Computed values

amorphous In-Zn-O with In:Zn = 1:3, In atom (bonded to 5 O; 2.57 Å from the defect) at an O vacancy (charge +2; the missing O was bonded to 2 In and 2 Zn; nearest metals Zn at 1.8 Å, Zn at 2.4 Å, In at 2.6 Å, Zn at 2.6 Å and In at 2.7 Å)
functional: r²SCAN
remark: such values missed their lab check, which had only other elements; a learned potential made the glass; the sign means little, as η is near 1
C_Q(¹¹⁵In): 121 MHz
quadrupolar asymmetry: 0.99

amorphous phase of InGaZnO4 (3 K/ps quench), In atom (with a share of the trapped electrons; neighbours O at 2.09, 2.11, 2.14 and 2.33 Å; nearest metal Ga at 2.63 Å; 1.98 Å from the defect) at an O vacancy holding one H (charge -1; as H on metal; the missing O was bonded to 2 In, 1 Ga and 1 Zn; nearest metals Zn at 1.7 Å, Ga at 1.7 Å, In at 2.0 Å, In at 2.3 Å and Zn at 3.2 Å)
functional: LAK on r2SCAN geometries
remark: such values missed their lab check, which had only other elements; a learned potential made the glass; it may ionize in a larger cell; metals trap two of the electrons, and in HSE06 such forms are almost never as stable as charge +1
C_Q(¹¹⁵In): 187 MHz
quadrupolar asymmetry: 0.61

a-InGaZnO (In:Ga:Zn = 4:2:3), In atom (bonded to 5 O; 3.81 Å from the defect) at an O vacancy (charge 0; the missing O was bonded to 3 In and 1 Zn; nearest metals In at 1.8 Å, Zn at 1.8 Å, In at 2.5 Å, In at 3.1 Å and Zn at 3.6 Å)
functional: LAK on r2SCAN geometries
remark: such values missed their lab check, which had only other elements; a learned potential made the glass
C_Q(¹¹⁵In): 267 MHz

a-InGaZnO (In:Ga:Zn = 2:1:1), In atom (bonded to 5 O; 3.13 Å from the defect) at an O vacancy (charge 0; the missing O was bonded to 3 In; nearest metals In at 1.7 Å, In at 1.9 Å, In at 2.3 Å, In at 3.1 Å and Ga at 3.3 Å)
functional: HSE06 on r2SCAN geometries
remark: such values missed their lab check, which had only other elements; a learned potential made the glass
C_Q(¹¹⁵In): 99 MHz

a-InGaZnO (In:Ga:Zn = 4:1:1), In atom (bonded to 6 O and 1 H; to 7 O without the defect; 2.45 Å from the defect) at interstitial H (charge -1; as H on metal; nearest metals In at 1.9 Å, In at 2.2 Å, In at 2.5 Å, In at 2.6 Å and Zn at 3.2 Å)
functional: HSE06 on r2SCAN geometries
remark: such values missed their lab check, which had only other elements; a learned potential made the glass; usually not the lowest form at this charge; includes a lasting rearrangement of the glass
C_Q(¹¹⁵In): -145 MHz

amorphous In-Zn oxide (In:Zn = 2:1), In atom (bonded to 5 O; 3.86 Å from the defect) at interstitial H (charge +1; as a hydroxyl; nearest metals In at 2.6 Å, Zn at 2.6 Å, In at 2.7 Å, In at 3.1 Å and In at 3.2 Å)
functional: LAK on r2SCAN geometries
remark: such values missed their lab check, which had only other elements; a learned potential made the glass; includes a lasting rearrangement of the glass
C_Q(¹¹⁵In): 383 MHz

a-InGaZnO (In:Ga:Zn = 3:1:2), In atom (bonded to 5 O at 2.06 to 2.37 Å), no defects, quench #5
functional: r²SCAN
remark: such values missed their lab check, which had only other elements; a learned potential made the glass
C_Q(¹¹⁵In): -171 MHz
quadrupolar asymmetry: 0.32

amorphous In-Zn-O with In:Zn = 1:1, In atom (bonded to 5 O; 3.76 Å from the defect) at an O vacancy holding two H (charge 0; as two H on metals; the missing O was bonded to 4 In; nearest metals In at 2.1 Å, In at 2.1 Å, In at 2.3 Å, In at 2.5 Å and In at 3.5 Å)
functional: LAK on r2SCAN geometries
remark: such values missed their lab check, which had only other elements; a learned potential made the glass; includes a lasting rearrangement of the glass
C_Q(¹¹⁵In): -391 MHz